Relaxed structures from a DFT study of an O vacancy near the interface of amorphous Al2O3 on amorphous SiO2

They can include metastable forms and reference structures, such as a clean host or a free molecule. Learned potentials proposed many of the starting structures, and made any amorphous part.

A periodic cell (Al104O295Si70), relaxed in HSE06:
469
Lattice="11 11 0 -11 11 0 0 0 24.3453" pbc="T T T"
Al 2.371 19.415 0.049
Al 2.421 8.501 0.117
Al -5.636 12.004 0.135
Al 5.347 12.016 0.118
Al 2.495 13.934 0.145
Al 2.504 2.911 0.161
Si -3.926 7.391 0.243
O 2.869 17.345 0.204
O 2.892 6.366 0.252
Si 7.118 7.42 0.278
O 1.051 1.951 0.38
Si -2.136 5.122 0.41
O -6.825 8.71 0.356
O 4.204 8.771 0.439
O 1.047 12.976 0.402
Si -2.124 16.15 0.425
O -6.913 13.169 0.514
O 4.06 13.174 0.501
O -8.63 10.291 0.609
Al -5.017 15.83 0.607
Al 5.969 15.792 0.588
O 2.405 10.326 0.752
Al -10.131 11.216 0.772
Al 0.901 11.25 0.81
Al -0.481 2.799 0.855
Al -0.498 13.807 0.869
O -3.381 4.332 1.138
O -4.973 6.521 1.177
O 6.061 6.548 1.206
Al -1.242 7.716 1.201
O -2.971 8.289 1.245
O -1.53 12.505 1.222
O 9.456 12.523 1.197
O -3.369 15.35 1.158
Al -1.156 18.758 1.237
O 8.092 8.304 1.271
O -1.486 6.006 1.641
Al -7.174 10.01 1.616
O -1.456 17.033 1.645
O -5.87 11.195 1.742
O 5.183 11.24 1.725
O 1.863 18.995 1.7
O 2.637 3.682 1.791
O 1.883 8.036 1.765
Al 3.862 10.031 1.837
O 2.64 14.726 1.768
Al 2.375 17.311 1.937
Al 2.389 6.332 1.964
O -5.572 15.109 2.096
O 5.424 15.096 2.087
Al -6.829 13.941 2.194
Al 4.16 13.937 2.177
O -0.082 3.539 2.405
O -0.097 14.549 2.414
O -10.379 10.856 2.52
O -0.607 8.487 2.584
O 0.605 10.841 2.556
Al -2.502 12.253 2.588
Al 8.517 12.265 2.582
O -0.48 19.519 2.607
Al -3.63 9.083 2.841
Al 1.025 9.131 2.828
Al 7.42 9.1 2.847
O -3.52 10.824 2.789
O 7.513 10.837 2.794
O 1.178 5.538 2.941
Al -5.589 6.758 2.92
Al 5.439 6.779 2.942
O -5.233 8.447 2.948
O 1.172 16.538 2.945
Al 1.256 20.182 2.884
Al -3.883 4.104 3.002
Al -0.695 5.13 2.989
O 5.816 8.461 2.975
Al -3.88 15.106 3.011
Al -0.694 16.148 2.998
O -3.923 13.263 3.1
O 7.099 13.274 3.108
Al 1.512 3.686 3.208
O 3.69 6.441 3.206
O -7.935 9.868 3.188
Al 1.51 14.694 3.187
O 3.67 17.422 3.191
Al -5.085 11.859 3.269
Al 5.941 11.875 3.262
O -6.59 12.987 3.645
O 4.415 13.006 3.635
O -2.255 4.378 3.688
O -2.254 15.385 3.698
Al 0.324 0.867 3.933
O 1.648 2.001 3.916
O -4.646 5.606 3.926
O 1.652 12.998 3.851
O -4.638 16.606 3.946
Al 0.31 11.895 3.958
O -1.419 12.343 3.992
O 9.61 12.356 3.978
O -2.664 8.377 4.106
O -2.606 19.387 4.097
O -0.849 6.253 4.319
O -0.849 17.262 4.333
Al -0.805 18.99 4.341
O 2.757 4.073 4.445
Al -0.878 7.969 4.359
O 2.732 15.065 4.447
O 0.923 8.557 4.483
Al 3.855 10.303 4.488
O 0.977 19.54 4.522
Al -7.145 10.279 4.696
O -5.459 10.824 4.685
O 5.564 10.862 4.684
Al 3.04 5.753 4.791
Al 3.017 16.747 4.788
Al -7.852 13.338 5
Al 3.147 13.329 4.975
Al -1.879 5.179 5.347
Al -1.589 2.379 5.409
O -0.143 3.349 5.398
Al -1.605 13.359 5.435
O -0.118 14.258 5.429
Al -1.893 16.193 5.351
O 3.546 8.837 5.51
O -10.749 10.885 5.459
O 0.234 10.895 5.467
O 2.974 11.515 5.524
O -7.448 8.8 5.63
O -8.011 11.53 5.608
O 4.404 5.709 5.838
Al -4.791 5.929 5.759
Al -3.141 8.208 5.828
Al 7.886 8.223 5.803
O 4.399 16.687 5.816
Al -4.788 16.949 5.773
Al 1.877 8.351 5.916
O -3.013 6.38 6.002
O -3.007 17.397 6.032
Al 1.865 19.323 5.982
O -2.625 3.646 6.066
O 1.998 6.614 6.103
O 6.092 7.747 6.122
O -3.037 10.032 6.122
O 7.979 10.044 6.109
O -2.628 14.645 6.068
O 1.993 17.584 6.134
O -4.912 7.715 6.183
O -1.185 8.335 6.182
Al -4.504 11.027 6.232
Al 6.506 11.043 6.215
O -1.162 19.339 6.185
Al -1.317 10.423 6.449
Al 9.694 10.431 6.439
Al -9.409 11.146 6.596
Al 1.612 11.145 6.562
O -4.442 12.668 6.593
O 6.577 12.67 6.629
O -0.71 5.487 6.723
O 9.512 12.239 6.732
O 3.524 13.939 6.679
O -7.479 13.961 6.692
O -0.709 16.46 6.718
Al 4.713 8.582 6.807
O -1.525 12.22 6.758
Al -6.283 8.52 6.907
Al -0.029 3.933 7.021
Al -0.019 14.911 7.022
O -4.904 15.593 7.023
O 6.094 15.587 7.017
O 5.607 10.007 7.248
Al -3.897 14.166 7.156
Al 7.115 14.173 7.163
Al 4.336 4.545 7.278
O 1.698 9.507 7.316
O -5.41 9.992 7.265
Al 4.334 15.531 7.262
O -9.314 9.511 7.36
Al -1.191 6.904 7.625
Al -1.193 17.895 7.607
O 1.266 1.458 7.701
O 1.54 4.242 7.67
O 1.277 12.436 7.693
O 1.55 15.22 7.674
Al 1.837 5.956 7.819
Al 1.838 16.93 7.855
Al 2.506 2.815 8.247
O -0.88 10.464 8.184
O 10.111 10.483 8.18
Al 2.517 13.793 8.238
Al -0.494 1.314 8.328
O 3.527 5.858 8.336
Al -0.485 12.297 8.328
O 3.546 16.863 8.326
O -0.875 3.112 8.369
O -0.868 14.095 8.373
O 0.46 6.96 8.454
O -2.257 8.117 8.506
O -7.011 8.748 8.534
O 3.989 8.737 8.455
O 0.454 17.949 8.454
O -2.245 19.108 8.509
O -2.286 16.688 8.748
O -2.282 5.701 8.752
Al -8.577 9.383 9.023
Al 2.435 9.373 8.985
Al -5.301 9.604 9.007
Al 5.701 9.578 8.976
O -3.643 14.292 8.954
O 7.363 14.311 8.959
O -6.747 14.61 8.976
O 4.255 14.607 8.966
Al -2.078 9.706 9.222
Al 8.927 9.701 9.216
Al -2.018 4.052 9.341
O -3.69 10.384 9.325
O 7.31 10.362 9.319
Al -2.02 15.038 9.333
Al -3.265 6.996 9.408
Al -3.259 17.99 9.406
O -4.787 7.912 9.621
O 6.211 7.898 9.613
O -5.953 11.111 9.723
O 5.045 11.078 9.709
Al -5.171 14.644 9.836
Al 5.83 14.646 9.83
O 1.925 2.724 9.937
O 1.932 13.709 9.929
O 2.424 10.841 9.954
O -8.582 10.856 9.973
Al 3.708 5.323 10.123
Al 3.718 16.326 10.115
O 1.754 16.442 10.147
O -0.175 1.032 10.166
O 1.748 5.444 10.181
Al 0.681 6.871 10.234
O -0.168 12.017 10.167
Al 0.672 17.866 10.233
O 1.902 8.2 10.28
O 1.887 19.198 10.301
O -5.389 16.281 10.392
O 5.613 16.286 10.385
Al -4.34 11.637 10.519
Al 6.656 11.615 10.502
O -1.486 9.859 10.827
O 9.524 9.861 10.82
Al -9.429 12.237 10.81
Al 1.578 12.222 10.803
O -1.223 4.153 10.886
O -2.711 12.211 10.914
O 8.279 12.204 10.899
O -1.231 15.147 10.881
O -3.225 6.739 11.135
O 4 6.857 11.108
Al -6.985 10.824 11.113
Al 4.015 10.807 11.102
O -5.083 13.401 11.107
O 5.911 13.395 11.093
O -3.223 17.737 11.135
O 3.998 17.857 11.112
Al -5.148 6.962 11.216
Al 5.854 6.958 11.212
O -0.685 7.244 11.171
Si -1.353 11.404 11.193
Si 9.642 11.407 11.186
O -0.685 18.243 11.178
Al 1.516 3.952 11.278
Al 1.523 14.944 11.259
Si 2.927 7.967 11.601
Si 2.927 18.969 11.61
O 3.322 4.145 11.68
O 3.323 15.145 11.666
O -7.316 9.309 11.861
O 3.681 9.304 11.869
O -5.202 10.916 11.944
O 5.794 10.912 11.935
Si -1.947 7.066 12.138
O -7.925 11.97 12.075
O 3.069 11.952 12.064
Si -1.949 18.062 12.142
O 0.933 2.356 12.184
O -3.413 3.97 12.219
O 0.94 13.356 12.177
O -3.41 14.972 12.236
Si -1.834 4.282 12.379
Si -1.829 15.278 12.378
O 0.907 4.932 12.617
Si 6.432 13.95 12.585
Si -4.566 13.955 12.601
O 0.911 15.947 12.582
O 1.983 7.359 12.74
O -0.814 11.611 12.7
O 10.172 11.616 12.697
O -4.988 7.759 12.777
O 6.011 7.756 12.773
O 1.997 18.366 12.763
O -1.746 5.743 13.037
O -1.739 16.738 13.037
O -2.421 8.238 13.138
O -2.425 19.228 13.149
Si -0.228 1.999 13.299
Si 3.708 4.028 13.274
Si -0.216 12.997 13.297
O -5.689 14.863 13.328
O 5.31 14.858 13.314
Si 3.706 15.018 13.261
O -1.281 3.186 13.394
O -1.267 14.185 13.391
Si -4.91 11.24 13.502
Si 6.089 11.237 13.491
O -4.146 12.684 13.51
O 6.852 12.681 13.498
Si 1.646 5.977 13.559
Si 1.644 16.972 13.552
Si -7.758 12.108 13.705
Si 3.24 12.095 13.695
Si -3.919 8.404 13.785
Si 7.073 8.402 13.786
O 3.082 5.316 14.033
O -7.883 13.693 13.999
O 3.117 13.681 13.981
O 3.074 16.299 14.027
O -4.107 10.007 14.11
O 6.895 10.008 14.101
O -6.346 11.5 14.19
O 4.653 11.493 14.18
O -8.86 11.221 14.463
O 2.14 11.211 14.461
O 0.145 1.739 14.836
O 0.701 6.423 14.767
O 0.154 12.736 14.836
O 0.687 17.396 14.759
O -3.974 7.715 15.245
O 6.997 7.723 15.251
Si -9.941 11.651 15.588
Si 1.069 11.65 15.593
O 0.253 21.386 16.127
Si 0.016 6.544 16.204
O 0.267 10.395 16.161
Si -0.006 17.532 16.19
O -0.621 8.014 16.434
O -1.184 16.445 16.439
O -0.643 19.006 16.411
O -1.162 5.458 16.452
Si -4.125 7.846 16.838
Si 6.866 7.857 16.847
O -9.192 12.351 16.809
O 1.827 12.36 16.802
Si -0.299 20.351 17.233
O 1.178 6.31 17.287
O -5.583 7.293 17.264
O 5.409 7.329 17.303
O -3.896 9.426 17.266
Si -0.294 9.358 17.262
O 7.116 9.435 17.271
O 1.151 17.313 17.281
O -3.177 6.747 17.549
O -3.196 17.735 17.536
O -2.848 12.198 17.585
O 8.183 12.207 17.579
O 1.734 3.777 17.694
O 1.719 14.782 17.679
Si -2.156 16.529 17.741
Si -2.134 5.544 17.754
O -2.786 4.039 17.933
O -7.761 8.36 17.932
O -2.806 15.025 17.936
O 3.216 8.353 17.977
O -1.551 9.992 18.029
O 9.462 9.99 18.024
Si -3.034 10.596 18.042
Si 7.984 10.606 18.042
Si 1.876 2.245 18.126
Si 1.881 13.255 18.118
Si 1.885 5.271 18.274
O 3.44 5.719 18.315
Si -6.768 7.134 18.311
Si 1.864 16.274 18.263
O 3.42 16.722 18.293
Si 4.229 7.144 18.352
O 0.737 20.003 18.406
O 0.722 9.009 18.454
Si -2.982 13.53 18.572
Si 8.032 13.543 18.56
O -7.689 13.007 18.835
O 3.318 13.031 18.828
O -1.24 6.088 19.001
Si -8.786 9.01 18.989
Si 2.205 9.027 19.03
O -1.261 17.074 18.984
O 0.761 1.741 19.21
O 0.771 12.749 19.207
O -4.457 13.292 19.235
O 6.545 13.303 19.192
O -8.382 10.522 19.282
O 2.609 10.549 19.274
O -3.726 10.758 19.508
O 7.296 10.781 19.508
O 1.128 5.276 19.714
O 1.108 16.269 19.705
O -1.927 2.466 19.823
O -1.925 13.443 19.82
O -6.275 7.281 19.865
O 4.71 7.292 19.909
Si -7.666 11.803 19.918
Si 3.345 11.822 19.905
Si -4.653 11.941 20.131
Si 6.35 11.963 20.105
O -6.163 11.423 20.218
O 4.847 11.42 20.177
Si -0.313 5.771 20.292
Si -0.339 16.757 20.275
O 2.331 19.111 20.333
O 2.336 8.167 20.398
Si 0.81 1.417 20.813
Si 0.83 12.429 20.811
O -1.25 4.727 21.081
Si -7.345 7.531 21.063
Si 3.65 7.544 21.118
O -1.273 15.71 21.065
Si -1.415 3.158 21.208
O -8.602 12.262 21.184
O 2.421 12.287 21.178
Si -1.42 14.141 21.205
O -0.001 0.122 21.302
O 0.04 11.123 21.311
O 0.013 6.861 21.408
O -0.04 17.856 21.385
O 0.07 2.622 21.583
O -4.326 12.263 21.647
O 6.646 12.334 21.615
O 0.072 13.621 21.582
O 3.371 17.208 21.928
O 3.34 6.209 21.958
O 4.279 8.621 22.138
O -6.733 8.652 22.051
O -1.088 20.002 22.129
O -1.034 9.005 22.156
O -2.457 2.87 22.401
O -2.456 13.847 22.403
Si 10.115 10.537 22.545
Si 0.036 7.886 22.643
Si -0.825 10.54 22.565
Si -0.01 18.888 22.613
O 8.698 11.276 22.73
O -2.245 11.265 22.768
Si -3.262 12.507 22.813
Si 7.708 12.541 22.792
O 1.502 19.356 22.93
O 1.532 8.372 23.011
O 2.467 15.085 23.248
O 2.475 4.096 23.297
Si 3.414 5.391 23.346
Si -5.968 9.153 23.346
Si 3.414 16.374 23.306
Si 5.049 9.178 23.411
O -5.875 10.72 23.384
O 5.134 10.744 23.35
O -4.57 8.338 23.494
O 6.459 8.385 23.555
O -6.055 15.927 23.627
O 4.938 15.901 23.604
O -3.024 6.217 23.889
O -3.022 17.229 23.901
O -0.088 10.535 23.985
O -0.163 21.522 23.97
O -0.532 7.354 24.059
O 6.859 12.774 24.139
O -0.539 18.373 24.051
O -1.022 4.148 24.228
O -4.107 12.722 24.168
O -1.031 15.152 24.236

A periodic cell (Al104O295Si70, charge -1, net moment 1 μB), relaxed in HSE06:
469
Lattice="11 11 0 -11 11 0 0 0 24.3453" pbc="T T T"
Al 5.349 12.085 0.039
Al 2.377 19.424 0.044
Al 2.499 2.882 0.146
Al 2.323 8.788 0.142
Al -5.62 12.003 0.125
Al 2.462 13.958 0.121
O 2.874 17.367 0.194
O 1.023 1.94 0.345
O 2.963 6.212 0.335
Si -3.894 7.401 0.252
Si 7.082 7.45 0.293
O -6.82 8.727 0.342
Si -2.125 5.138 0.418
O 4.123 8.885 0.392
O 0.992 13.037 0.36
O 4.04 13.217 0.429
Si -2.153 16.193 0.425
O -6.904 13.151 0.491
O -8.635 10.301 0.603
Al -5.044 15.84 0.609
Al 5.982 15.803 0.57
O 2.374 10.514 0.762
Al -10.144 11.215 0.767
Al 0.789 11.329 0.83
Al -0.495 2.797 0.861
Al -0.534 13.861 0.851
O -3.374 4.344 1.136
O -4.957 6.53 1.17
O 6.027 6.557 1.202
Al -1.186 7.74 1.247
O -1.542 12.532 1.193
O 9.428 12.53 1.204
O -3.387 15.379 1.156
Al -1.168 18.784 1.228
O -2.941 8.294 1.254
O 8.082 8.325 1.269
O -1.475 6.019 1.646
Al -7.174 10.02 1.61
O 5.229 11.345 1.641
O -1.476 17.064 1.647
O 1.843 8.117 1.722
O -5.861 11.194 1.733
O 1.876 19.011 1.697
O 2.614 3.583 1.791
Al 3.867 10.175 1.831
O 2.629 14.723 1.756
Al 2.377 17.324 1.929
Al 2.367 6.424 1.959
Al 4.158 13.927 2.13
O -5.59 15.101 2.091
O 5.42 15.093 2.053
Al -6.832 13.913 2.179
O -0.089 3.523 2.415
O -0.118 14.577 2.4
O -10.381 10.871 2.519
O 0.437 10.873 2.51
O -0.566 8.503 2.632
Al -2.49 12.257 2.581
Al 8.49 12.267 2.594
O -0.472 19.525 2.599
Al -3.62 9.084 2.838
O -3.512 10.828 2.786
O 7.498 10.834 2.809
O 1.176 5.54 2.902
Al -5.586 6.763 2.909
O -5.231 8.454 2.932
Al 7.424 9.102 2.861
O 1.168 16.552 2.923
Al 1.256 20.195 2.878
Al -3.897 4.093 2.994
Al -0.698 5.12 2.989
Al 5.418 6.776 2.951
O 5.856 8.427 3.005
Al 1.115 9.218 2.981
Al -3.892 15.112 3.008
Al -0.702 16.172 2.989
O -3.922 13.267 3.085
O 7.073 13.269 3.118
Al 1.517 3.694 3.193
O 3.665 6.483 3.226
O -7.936 9.884 3.183
Al 1.497 14.694 3.171
O 3.67 17.427 3.182
Al -5.076 11.858 3.264
Al 5.896 11.864 3.259
O -6.591 12.975 3.644
O 4.389 13.036 3.613
O -2.271 4.356 3.682
O -2.264 15.41 3.69
O 1.626 13.001 3.835
Al 0.312 0.879 3.935
O 1.634 2.009 3.942
O -4.667 5.597 3.916
Al 0.302 11.873 3.95
O -4.657 16.592 3.947
O -1.428 12.365 3.994
O 9.595 12.352 3.984
O -2.684 8.358 4.107
O -2.582 19.394 4.098
O -0.871 6.219 4.324
O -0.834 17.266 4.34
Al -0.799 18.995 4.34
O 2.756 4.083 4.436
Al -0.897 7.937 4.362
Al 3.733 10.297 4.391
O 2.694 15.073 4.45
O 0.977 19.554 4.516
O 0.831 8.438 4.571
Al -7.147 10.295 4.692
O -5.458 10.826 4.683
O 5.514 10.873 4.691
Al 3.044 5.762 4.794
Al 3.009 16.747 4.775
Al -7.859 13.348 4.996
Al 3.132 13.333 4.964
Al -1.9 5.163 5.347
Al -1.891 16.192 5.345
Al -1.607 2.376 5.412
O -0.163 3.347 5.412
Al -1.605 13.355 5.443
O -0.129 14.264 5.441
O 3.556 8.835 5.495
O -10.757 10.888 5.461
O 0.197 10.892 5.478
O 2.977 11.555 5.533
O -7.451 8.813 5.627
O -8.012 11.537 5.614
O 4.411 5.691 5.838
Al -4.808 5.921 5.752
Al -3.155 8.194 5.825
Al 7.881 8.227 5.794
O 4.384 16.685 5.811
Al -4.787 16.948 5.774
Al 1.897 8.352 5.908
O -3.045 6.358 5.989
O -3.004 17.398 6.025
Al 1.863 19.335 5.975
O -2.645 3.638 6.072
O 2.025 6.607 6.122
O 6.098 7.744 6.129
O -3.053 10.032 6.114
O 7.971 10.049 6.096
O -2.635 14.645 6.062
O 1.986 17.595 6.121
O -4.927 7.711 6.189
O -1.255 8.302 6.214
Al -4.511 11.032 6.231
Al 6.478 11.048 6.187
O -1.159 19.339 6.194
Al 9.681 10.435 6.439
Al -1.338 10.419 6.456
Al 1.609 11.143 6.536
Al -9.415 11.153 6.592
O -4.461 12.672 6.602
O -0.735 5.485 6.733
O 9.505 12.239 6.738
O 6.568 12.662 6.653
O -7.489 13.969 6.693
O 3.51 13.958 6.681
O -0.713 16.463 6.723
Al 4.722 8.613 6.781
O -1.551 12.22 6.773
Al -6.289 8.529 6.904
Al -0.046 3.938 7.028
Al -0.03 14.912 7.031
O -4.898 15.598 7.043
O 6.076 15.586 7.022
Al -3.898 14.165 7.158
Al 7.096 14.17 7.168
Al 4.339 4.545 7.28
O 1.704 9.512 7.314
O -5.413 9.997 7.27
O 5.632 10.008 7.26
Al 4.319 15.534 7.261
O -9.317 9.516 7.359
Al -1.196 6.917 7.622
Al -1.196 17.904 7.599
O 1.261 1.456 7.708
O 1.524 4.242 7.681
O 1.265 12.429 7.689
O 1.535 15.228 7.686
Al 1.839 5.956 7.813
Al 1.83 16.938 7.829
Al 2.497 2.819 8.244
O -0.893 10.46 8.191
O 10.104 10.483 8.182
Al 2.498 13.79 8.227
Al -0.502 1.314 8.326
O 3.524 5.845 8.347
Al -0.491 12.291 8.325
O 3.53 16.872 8.323
O -0.883 3.109 8.379
O 3.998 8.741 8.447
O -0.872 14.092 8.382
O 0.458 6.953 8.456
O -2.251 8.109 8.549
O -7.014 8.75 8.536
O 0.454 17.95 8.453
O -2.24 19.103 8.521
O -2.301 5.694 8.757
O -2.29 16.682 8.75
Al -8.582 9.382 9.02
Al 2.442 9.376 8.97
Al -5.301 9.601 9.009
Al 5.703 9.57 8.976
O -3.643 14.283 8.96
O 7.352 14.307 8.966
O -6.747 14.601 8.981
O 4.244 14.623 8.979
Al -2.079 9.703 9.238
Al 8.93 9.697 9.223
Al -2.029 4.05 9.342
O 7.312 10.345 9.345
O -3.692 10.381 9.336
Al -2.024 15.035 9.337
Al -3.271 6.988 9.419
Al -3.259 17.984 9.407
O -4.792 7.912 9.634
O 6.211 7.888 9.62
O -5.954 11.108 9.726
O 5.048 11.075 9.712
Al -5.173 14.637 9.835
Al 5.822 14.645 9.835
O 1.923 2.726 9.94
O 1.928 13.707 9.927
O 2.425 10.837 9.956
O -8.586 10.852 9.977
Al 3.707 5.316 10.125
Al 3.713 16.322 10.107
O -0.177 1.032 10.17
O 1.746 5.445 10.2
Al 0.681 6.873 10.229
O -0.172 12.014 10.171
O 1.752 16.44 10.169
Al 0.672 17.862 10.229
O 1.907 8.2 10.272
O 1.884 19.198 10.301
O -5.389 16.271 10.403
O 5.612 16.286 10.395
Al -4.341 11.635 10.523
Al 6.655 11.608 10.505
O -1.488 9.859 10.844
O 9.534 9.858 10.827
Al -9.432 12.237 10.805
Al 1.577 12.218 10.796
O -1.235 4.15 10.891
O -2.714 12.21 10.926
O 8.277 12.199 10.909
O -1.238 15.144 10.888
O -3.227 6.734 11.148
O 4.003 6.853 11.108
Al -6.989 10.819 11.111
Al 4.012 10.802 11.097
O -5.082 13.398 11.113
O 5.909 13.394 11.101
O -3.219 17.73 11.139
O 3.995 17.854 11.113
Al -5.152 6.959 11.223
Al 5.855 6.95 11.211
O -0.678 7.24 11.182
Si -1.354 11.405 11.2
Si 9.643 11.405 11.19
O -0.679 18.238 11.186
Al 1.516 3.95 11.282
Al 1.526 14.939 11.264
Si 2.928 7.965 11.592
Si 2.924 18.966 11.608
O 3.322 4.138 11.686
O 3.325 15.135 11.674
O -7.322 9.307 11.866
O 3.68 9.301 11.871
O -5.203 10.91 11.948
O 5.793 10.907 11.939
Si -1.944 7.063 12.142
O -7.918 11.975 12.069
O 3.076 11.954 12.059
Si -1.946 18.058 12.144
O 0.934 2.351 12.187
O -3.417 3.968 12.241
O 0.941 13.349 12.178
O -3.411 14.972 12.256
Si -1.837 4.28 12.385
Si -1.83 15.277 12.386
O 0.909 4.919 12.632
Si 6.43 13.943 12.592
Si -4.567 13.951 12.606
O 0.915 15.93 12.598
O 1.986 7.353 12.732
O -0.816 11.612 12.71
O 10.171 11.615 12.703
O 6.01 7.746 12.776
O -4.99 7.754 12.788
O 1.999 18.359 12.763
O -1.744 5.74 13.045
O -1.736 16.737 13.045
O -2.419 8.236 13.143
O -2.426 19.223 13.152
Si -0.227 1.998 13.3
Si 3.706 4.023 13.278
Si -0.212 12.997 13.299
O 5.308 14.846 13.329
O -5.691 14.854 13.338
Si 3.705 15.01 13.266
O -1.279 3.184 13.4
O -1.264 14.185 13.399
Si -4.912 11.236 13.504
Si 6.086 11.23 13.493
O -4.149 12.679 13.517
O 6.85 12.674 13.506
Si 1.652 5.976 13.557
Si 1.651 16.965 13.554
Si -7.757 12.106 13.698
Si 3.24 12.089 13.688
Si -3.916 8.402 13.788
Si 7.071 8.394 13.787
O 3.086 5.314 14.037
O -7.886 13.688 14.004
O 3.112 13.673 13.986
O 3.081 16.294 14.033
O -4.109 10.004 14.116
O 6.89 9.999 14.106
O -6.349 11.496 14.192
O 4.65 11.488 14.184
O -8.865 11.211 14.44
O 2.134 11.198 14.441
O 0.149 1.738 14.839
O 0.711 6.434 14.764
O 0.161 12.737 14.84
O 0.702 17.397 14.764
O -3.96 7.716 15.252
O 6.992 7.714 15.253
Si -9.928 11.65 15.578
Si 1.08 11.648 15.584
O 0.268 21.391 16.134
Si 0.033 6.55 16.202
O 0.278 10.403 16.172
Si 0.011 17.532 16.194
O -1.15 5.471 16.449
O -0.601 8.021 16.437
O -1.168 16.447 16.44
O -0.622 19.007 16.413
Si -4.114 7.848 16.844
Si 6.873 7.854 16.849
O -9.149 12.352 16.779
O 1.868 12.359 16.774
Si -0.284 20.352 17.235
O 1.196 6.301 17.28
O -5.57 7.281 17.258
O 5.427 7.316 17.324
O -3.891 9.428 17.277
Si -0.278 9.362 17.27
O 7.126 9.436 17.259
O 1.165 17.308 17.287
O -3.174 17.743 17.535
O -3.162 6.758 17.56
O -2.83 12.198 17.578
O 8.209 12.208 17.552
O 1.713 3.762 17.697
O 1.723 14.774 17.673
Si -2.14 16.532 17.741
Si -2.11 5.559 17.758
O -2.758 4.052 17.925
O -7.768 8.318 17.904
O -2.791 15.028 17.927
O 3.221 8.314 17.979
O -1.541 9.988 18.033
O 9.471 9.985 18.019
Si -3.02 10.598 18.046
Si 7.997 10.61 18.023
Si 1.887 2.228 18.11
Si 1.899 13.244 18.098
Si 1.893 5.257 18.268
O 3.455 5.682 18.295
Si -6.759 7.112 18.3
Si 1.874 16.262 18.265
O 3.435 16.696 18.292
Si 4.238 7.111 18.362
O 0.748 20.011 18.413
O 0.738 9.012 18.46
Si 8.057 13.547 18.533
Si -2.966 13.533 18.562
O -7.679 13.017 18.831
O 3.33 13.024 18.818
O -1.209 6.115 18.996
Si -8.763 9.005 18.965
Si 2.224 9.007 19.033
O -1.245 17.073 18.985
O 6.561 13.311 19.141
O 0.777 1.673 19.174
O -8.317 10.514 19.204
O 0.783 12.719 19.17
O -4.445 13.299 19.214
O 2.654 10.526 19.25
O -3.703 10.772 19.514
O 7.308 10.793 19.485
O 1.145 5.281 19.711
O 1.118 16.26 19.706
O -1.902 2.462 19.793
O -6.265 7.279 19.849
O -1.912 13.447 19.811
O 4.7 7.245 19.921
Si -7.644 11.792 19.891
Si 3.362 11.809 19.89
Si -4.636 11.958 20.126
Si 6.368 11.985 20.074
O -6.141 11.429 20.206
O 4.87 11.439 20.17
Si -0.292 5.78 20.295
Si -0.328 16.753 20.281
O 2.355 19.138 20.327
O 2.34 8.152 20.402
Si 0.824 1.403 20.789
Si 0.836 12.419 20.777
O -1.258 4.734 21.048
Si -7.324 7.544 21.055
Si 3.653 7.534 21.14
O -1.272 15.709 21.064
Si -1.368 3.159 21.169
O -8.595 12.202 21.158
O 2.421 12.257 21.155
Si -1.392 14.136 21.197
O -0.038 0.163 21.327
O 0.003 11.139 21.267
O 0.048 6.835 21.44
O -0.021 17.851 21.388
O 0.143 2.673 21.5
O 0.116 13.643 21.533
O -4.316 12.31 21.635
O 6.691 12.393 21.565
O 3.374 17.225 21.916
O 3.342 6.226 22.012
O -6.691 8.655 22.035
O 4.301 8.662 22.086
O -1.007 8.992 22.118
O -1.074 20.002 22.104
O -2.357 2.829 22.388
O -2.389 13.802 22.413
Si -0.831 10.53 22.529
Si 10.092 10.531 22.556
Si 0.001 18.894 22.61
Si 0.055 7.888 22.657
O -2.274 11.212 22.741
O 8.656 11.235 22.745
Si -3.245 12.49 22.81
Si 7.732 12.553 22.765
O 1.513 19.369 22.92
O 1.546 8.402 23.02
O 2.456 15.12 23.231
O 2.516 4.041 23.255
Si -5.945 9.159 23.343
O 5.144 10.796 23.282
Si 3.418 16.394 23.297
Si 3.44 5.349 23.373
Si 5.018 9.231 23.386
O -5.852 10.726 23.363
O -4.546 8.351 23.506
O 6.414 8.424 23.588
O -6.009 15.885 23.575
O 4.944 15.928 23.587
O -3.011 6.223 23.884
O -0.069 10.551 23.933
O -3.041 17.277 23.903
O -0.531 18.392 24.049
O -0.189 21.502 23.983
O -0.529 7.388 24.072
O 6.856 12.857 24.075
O -1.016 4.157 24.236
O -4.085 12.708 24.164
O -1.062 15.206 24.219
